| Compound | Symmetry | Method | DOS within ~0.4 eV of E$_{F}$ [states/eV per atom] |
|---|---|---|---|
| WMoN$_{2}$ | #26 | optB88-vdW | 0.389 |
| HfTaZr$_{2}$Nb$_{4}$W$_{4}$ | #25 | LAK | 0.638 |